crystal	system	method	remark	result
amorphous HfO<sub>2</sub> with 6.7 F atoms/nm²	Cl atom (bonded to H, and to Hf of the surface; donating an H bond to F) of intact adsorbed HCl, surface coverage 0.84 nm⁻²	PBEsol ΔSCF on r2SCAN+rVV10 geometries	not checked against measurements; one small patch, and a learned potential made the glass; the surface is metastable, as it has a lower form; at best metastable, as a reacted form is lower	core-level Cl 2p3/2 binding-energy shift (relative to Cl bonded to H in gaseous HCl) -0.53 eV
hydroxylated wurtzite ZnO(10-10), with 3.0 terminal OH, 3.0 bridging OH and 3.0 H2O per nm²	Cl atom (in ClH2Si; bonded to Si) of the adsorbed product of the step O-H* + SiH2Cl2 → O-SiH2Cl* + HCl, coverage 0.75 per nm²	PBEsol ΔSCF on r2SCAN+rVV10 geometries	not checked against measurements; the product may have lower forms	core-level Cl 2p3/2 binding-energy shift (relative to Cl bonded to Si in gaseous SiH2Cl2) -2.05 eV